Calculations on the lithium–hydrogen complex (Li_Zn–H_i) in monoclinic InGaZnO4 (P2/m) (Ga and Zn ordered in rows, charge 0, atom: Li with 1 H at 1.82 Å and 5 O at 1.89 to 2.19 Å, part of the defect) with PBEsol ΔSCF on r2SCAN geometries (remark: such values missed their lab check, which had only other elements) yield a Li 1s core-level binding energy shift relative to substitutional Li on the Zn site in charge state -1 of 0.72 eV.
Calculations on the boron–lithium complex (B_Si–Li_i) in diamond cubic Si (Fd-3m) (charge 0, atom: Li with 1 B at 2.20 Å and 9 Si at 2.44 to 2.80 Å, part of the defect) with HSE06 ΔSCF on r2SCAN geometries (remark: such values missed their lab check, which had only other elements; one k-point can split like atoms by about 0.3 eV) yield a Li 1s binding energy minus that of interstitial lithium in charge state +1 of -0.66 eV.
With HSE06 ΔSCF on r2SCAN geometries, we obtain for Li on Zn's site next to Mg on Zn's site in wurtzite ZnO (P63mc) (charge -1, atom: Li with 4 O at 1.97 to 1.98 Å, part of the defect) (remark: such values missed their lab check, which had only other elements) a Li 1s core-level binding energy shift relative to substitutional Li on the Zn site in charge state -1 of 0.01 eV.